compound & symmetry & method & computed band gap on the k-point mesh, which may exceed the true gap (0 if below 0.1 eV) [eV] \\
\hline
monoclinic FeB$_3$C & P2$_1$/c & PBE & 0.00 \\
cubic Co$_3$Rh$_4$LaO$_{12}$ & Im$\bar{3}$ & r2SCAN & 0.38 \\
tetragonal VNbK$_2$O$_6$ & P4/mmm & r2SCAN & 0.19 \\
monoclinic Cr$_2$Tl$_3$SbO$_6$ & C2/m & r2SCAN & 0.00 \\
tetragonal NiMnF$_4$ & P$\bar{4}$m2 & r2SCAN & 0.00 \\
orthorhombic V$_2$Cd$_4$O$_7$ & Cmce & r2SCAN & 0.00 \\
monoclinic Sb$_2$V$_4$O$_{11}$ & C2/m & r2SCAN & 0.00 \\
monoclinic NiCs$_2$P$_2$O$_7$ & Cc & r2SCAN & 2.00 \\